DFT results

| Crystal | System | Theory | Remark | Activation barrier from the adsorbed reactant [eV] |
|---|---|---|---|---|
| Ru(CO)5* → Ru(CO)4* + CO* on Ru(0001) precovered with 5.0 O atoms/nm² | slab cell with a surface area of 1.59 nm² | r2SCAN+rVV10//rev-vdW-DF2 | the same calculation in rev-vdW-DF2 missed its lab check on clean surfaces' barriers; a ligand is bound by another atom than usual; an adsorbed state may be short-lived | 0.03 |